First-principles data

Formula, Space group, Theory, Result
cubic GeRu₃, No. 225, HSE03, calculated bandgap 0.0 eV
triclinic C₁₄H₂₀MnN₂S₁₀, No. 2, rVV10, lowest zone-centre optic mode frequency (negative when imaginary) 43.49 cm-1